Computed values

When a Ga atom (with a share of the trapped electrons; neighbours O at 1.91, 1.91 and 1.92 Å; nearest metal Zn at 2.48 Å; 1.78 Å from the defect) at an O vacancy holding one H (charge -1; as H on metal; the missing O was bonded to 2 Ga and 2 Zn; nearest metals Zn at 1.6 Å, Ga at 1.8 Å, Ga at 2.1 Å, Zn at 2.2 Å and Ga at 3.2 Å) in Ga-Zn-O in the amorphous phase (Ga:Zn at. ratio 5:1) is calculated with HSE06 on r2SCAN geometries (remark: such values missed their lab check; a learned potential made the glass; metals trap two of the electrons), the C_Q (e²qQ/h) of ⁷¹Ga is -25.0 MHz and the electric-field-gradient (EFG) asymmetry η is 0.80.